PBEsol+DMFT predicts that Fe3GaAl2 (P4/mmm) has a largest long-lived d-shell local moment in the paramagnetic state of 0.641 Bohr magnetons, a highest instantaneous on-site magnetic moment of the d electrons of 1.767 Bohr magnetons and a m*/m_band of 1.778.
r2SCAN-L predicts that HgZnSeTe (Pmn21) has a mean density of states in a window of roughly ±0.2 eV centred on E_F of 0.023 states/eV per atom.
MACE-MPA-0 (machine-learned potential) predicts that NiBi2 (Pa-3) has a volume per atom of 23.9 Å3/atom.
r²SCAN predicts that BeHg4Te5 (Cm) has an optical reflectance for 589 nm light of 38.15 %, an index of refraction n for 589 nm light of 3.603, an Im(ñ) at 589 nm of 1.454, an index of refraction n for 193 nm light of 1.514 and an Im(ñ) at 193 nm of 2.199.
PBEsol gives FrAgF5 (C2/m) (remark: without LO-TO splitting) a highest optical phonon frequency at Γ of 595 cm-1.
optB88-vdW predicts that the (11-20) PtPd3 surface (P-6m2) (6.8 Å film) has a mean density of states in a window of roughly ±0.2 eV centred on E_F of 1.931 states/eV per atom.
HISS+SOC gives the (100) Ca2CdAsBi surface (Cmc21) (4.5 Å film) an electron affinity (EA) of 3.33 eV.
PBEsol predicts that the (001) V2Al3 surface (P4132) (6.6 Å film) has a specific surface energy of 1.84 J/m².
r²SCAN predicts that BaSrFe2O6 (P4/mmm) has a mean density of states in a window of roughly ±0.4 eV centred on E_F of 0.167 states/eV per atom, a spin polarisation near the Fermi level of 13.61 % and a largest on-site spin moment of 3.392 Bohr magnetons.
r²SCAN gives iron-site manganese (Mn_Fe) in Zr3Fe (P4/mmm) (1 in 8) a mean density of states in a window of roughly ±0.4 eV centred on E_F of 1.115 states/eV per atom, a spin polarisation near the Fermi level of -15.70 %, a M_tot per cell of 11.48 Bohr magnetons and a largest on-site spin moment of 3.783 Bohr magnetons.
vdW-DF-C09 gives TaMnCo2 (Fm-3m) a net magnetic moment μ of 1.44 μB per atom.
PBEsol gives Ga substituting for Sn (8-fold site) in Hf5Sn4 (P63/mcm) (1 in 16) a ΔE_sub of -0.68 eV.
LDA predicts that the (010) Au4InSn2 surface (Pbam) (5.2 Å film) has an electron work function of 4.35 eV.
As measured, ZrAl3 (phase not stated) has a work function of 3.31 eV (1400 K, approximate). PBEsol gives the (111) L12 zirconium trialuminide surface (Pm-3m) (11.8 Å film) an electron work function of 4.48 eV.
MACE-MPA-0 (machine-learned potential) predicts that the (101) Zr4NiBi2 surface (I4/mcm) (6.9 Å film) has a specific surface energy of 1.26 J/m².
r2SCAN50 predicts that cesium uranyl tetrachloride (Cs2UO2Cl4) (C2/m) has a computed widest DOS gap near the Fermi level E_F of 7.897 eV and a computed occupied-unoccupied gap of 7.897 eV.
LDA gives CdZn2Te3 (Cm) a computed widest DOS gap near the Fermi level E_F of 0.760 eV and a computed occupied-unoccupied gap of 0.760 eV.
LDA predicts that Mg3VO4 (Cmmm) has a computed widest DOS gap near the Fermi level E_F of 0.859 eV and a computed occupied-unoccupied gap of 0.859 eV.
r²SCAN gives AgPb2ClBr4 (C2/m) (remark: without LO-TO splitting) a highest optical phonon frequency at Γ of 165 cm-1.
HSE06 predicts that the (11-20) HfNbCSn surface (P63mc) (8.1 Å film) (remark: doubtful: it includes the strain energy of another functional's geometry) has a specific surface energy of 2.00 J/m².
r²SCAN predicts that Ag substituting for Cu in MgPd9Cu2 (P4/mmm) (1 in 8) has a ΔE_sub of 0.18 eV.
WC gives a (100)-oriented film of WRh2Cu (about 8 Å thick ({110} on the underlying tetragonal axes)) an electron work function of 4.93 eV.
r2SCAN+rVV10 gives a freestanding sheet of 4H-lead diiodide (4 layers) an electron affinity (EA) of 3.82 eV.
HISS predicts that the (100) Rh2Ge surface (Pnma) (10.8 Å film) has a mean density of states in a window of roughly ±0.2 eV centred on E_F of 0.434 states/eV per atom.
PBEsol gives NaAuC2 (P4/mmm) a bulk modulus of 52 GPa.
evGW0@PBEsol predicts that SnZnTe2 (P63mc) has a computed E_g^dir of 0.686 eV.
HSE06 predicts that potassium-site strontium (Sr_K) in Rb2KAg3Sb2 (R-3m) (1 in 4) has a computed widest DOS gap near the Fermi level E_F of 1.379 eV and a computed occupied-unoccupied gap of 0.000 eV.
LDA predicts that Pu2Zn3Ga (R-3m) (remark: doubtful: it includes the strain energy of another functional's geometry) has an energy of mixing ΔE_mix (reference states: PuZn2 and PuGa2, both in space group Fd-3m) of -24.03 meV/atom.
r²SCAN predicts that the (100) surface of Ca2AsH (P4/nmm) (4.4 Å film) has an electron affinity (EA) of 1.44 eV.
r²SCAN predicts that tin-site aluminum (Al_Sn) (site 3 of 6) in Sn6Ge3Si5 (Cm) (1 in 18) has a lattice parameter a of 7.272 Å, a unit-cell parameter b of 4.198 Å, a unit cell dimension c of 24.42 Å, a mean distance between the dopant and its 4 nearest neighbours of 2.621 Å and an atomic volume change ΔΩ/Ω_0 of -1.102 %.
vdW-DF-C09 gives a neutral oxygen interstitial (O_i) in BaIrRhO6 (P312) (27-atom cell) a mean density of states in a window of roughly ±0.4 eV centred on E_F of 0.640 states/eV per atom.
r2SCAN+rVV10 predicts that the (001) alpha-yttrium dicarbide surface (6.1 Å film) has an electron work function of 4.29 eV.